First-principles data

Q: What does r²SCAN give for Au₂Se₃Si (space group Cmc2₁, #36)?
A: The hole mass (harmonic mean over directions) is 0.796 m_e.

Task: estimate the vdW-DF3-opt2 result for Mg₂SeTe₃Zn₂ (space group Cm, #8).
Answer: hole mass (harmonic mean over directions) 0.293 m_e

Q: What does r²SCAN give for Ba₄O₁₀Zr₃ (space group I4/mmm, #139) (remark: doubtful)?
A: The hole mass (harmonic mean over directions) is 1.490 m_e.

Q: What does SOGGA give for Al₃InP₃Sb (space group R3m, #160) (remark: doubtful: the gap is so narrow that the bands may be inverted)?
A: The hole mass (harmonic mean over directions) is 0.259 m_e.

Task: estimate the r²SCAN result for VIrSi (space group F-43m) (remark: doubtful).
Answer: hole mass (harmonic mean over directions) 0.854 m_e

Q: What does WC give for SSr₃Te₂ (space group P3̄m1, #164)?
A: The hole mass (harmonic mean over directions) is 0.393 m_e.

Q: What does r²SCAN give for BaK₄Se₂SnTe₂ (space group Pm, #6) (remark: doubtful)?
A: The hole mass (harmonic mean over directions) is 1.349 m_e.

Q: What does v2-sregTM give for BaFScSi (space group P4/nmm, #129) (remark: doubtful)?
A: The hole mass (harmonic mean over directions) is 1.123 m_e.

Task: estimate the PBEsol result for As₂CsMg₂Na (space group P4mm, #99).
Answer: hole mass (harmonic mean over directions) 0.560 m_e, shear modulus (Hill average) 11.37 GPa, Young's modulus (Hill average) 29.00 GPa, elastic constant C11 63.56 GPa and elastic constant C12 3.97 GPa

Q: What does PBEsol give for HgPb₃S₅Sn (space group R3m, #160) (remark: doubtful: the gap is so narrow that the bands may be inverted)?
A: The hole mass (harmonic mean over directions) is 0.310 m_e.

Task: estimate the r²SCAN result for CdMg₂Se₆Zn₃ (space group P3m1, #156).
Answer: hole mass (harmonic mean over directions) 0.505 m_e

Task: estimate the r²SCAN result for B₃RbS₅ (space group P1, #1) (remark: doubtful).
Answer: hole mass (harmonic mean over directions) 2.735 m_e